| Formula | Symmetry | System | Functional | Remark | Result | lab value |
|---|---|---|---|---|---|---|
| BaAgBiSe3 | P21/m | (010) surface, 6.4 Å film | WC | - | calculated lowest direct bandgap 1.119 eV | - |
| Ba2NF | R-3m | (10-10) surface, 10.2 Å film | LDA | doubtful: the gap is so narrow that the bands may be crossed or inverted | calculated lowest direct bandgap 0.505 eV | - |
| PbZrF6 | - | (110)-oriented film, thickness ≈ 9 Å, Br substituted for the outermost F | PBEsol | - | calculated lowest direct bandgap 3.532 eV | - |
| orthorhombic RaMg2S3 | Immm | (010) slab, t_film = 5.2 Å | HISS | - | calculated lowest direct bandgap 4.254 eV | - |
| tetragonal AlHfNbO6 | P4_2nm | (100) slab, t_film = 7.0 Å | HISS+SOC | - | calculated lowest direct bandgap 4.902 eV | - |
| hexagonal SrAuAs | P-6m2 | (11-20) slab, t_film = 8.9 Å | N12-SX | - | calculated lowest direct bandgap 0.798 eV | - |
| monoclinic In6Ga2TeSe7 | Cm | nanosheet, 1L | r²SCAN+D3(BJ) | - | calculated lowest direct bandgap 2.032 eV | - |
| rhombohedral Pb2CdSnTe4 | R3m | (11-20) slab, t_film = 6.7 Å | HISS | - | calculated lowest direct bandgap 0.790 eV | - |
| KCO2H | Cmcm | (100) surface, 8.8 Å film | HISS | - | calculated lowest direct bandgap 7.061 eV | - |
| monoclinic Zn2ZrF8 | C2/m | (001) slab, t_film = 8.5 Å | PBEsol | - | calculated lowest direct bandgap 4.863 eV | - |
| In2SiS3 | P-1 | - | r²SCAN+rVV10 | - | calculated lowest direct bandgap 1.991 eV | - |
| CdZn3Te4 | Cm | (010) surface, 6.5 Å film | HISS+SOC | - | calculated lowest direct bandgap 2.693 eV | - |
| CuAl2AsSe2 | I-4m2 | (100) surface, 9.9 Å film | HSE12 | - | calculated lowest direct bandgap 0.774 eV | - |
| monoclinic GaAlSe3 | C2/m | nanosheet, 2 layers thick | r²SCAN+D4 | - | calculated lowest direct bandgap 2.016 eV | - |
| In2PSb | - | (110)-oriented film, thickness ≈ 9 Å, As substituted for the outermost P | HSE06 | - | calculated lowest direct bandgap 1.604 eV | - |
| triclinic CsHS2O7 | P-1 | (010) slab, t_film = 7.6 Å | LDA | - | calculated lowest direct bandgap 5.307 eV | - |
| wurtzite CdSe | - | (10-10) slab, t_film = 11.2 Å | HSE06@PBE | - | calculated lowest direct bandgap 1.900 eV | bulk CdSe (hexagonal, P63mc): band gap = 1.7 eV |
| LiPoO2Br | P21/m | - | HISS | - | calculated lowest direct bandgap 4.964 eV | - |
| orthorhombic In3Al2P4As | Imm2 | (010) slab, t_film = 8.1 Å | HSE06 | - | calculated lowest direct bandgap 2.078 eV | - |
| monoclinic Hg3S2Se | Cc | (010) slab, t_film = 6.3 Å | vdW-DF2 | - | calculated lowest direct bandgap 1.147 eV | - |
| monoclinic Sr2P2O7 | C2/m | (110) slab, t_film = 5.7 Å | HSE06 | - | calculated lowest direct bandgap 5.298 eV | - |
| tetragonal CsKPdH2 | I4mm | (110) slab, t_film = 9.0 Å | HSEsol | - | calculated lowest direct bandgap 2.076 eV | - |
| tetragonal Y2O2BrI | P4mm | nanosheet, 1L | r²SCAN+D3(BJ)-ATM | - | calculated lowest direct bandgap 4.477 eV | - |
| Hf3SnS8 | P2/m | sheet, 1 layer | HISS | - | calculated lowest direct bandgap 2.786 eV; harmonic mean of the directional hole effective masses 0.420 m₀ | - |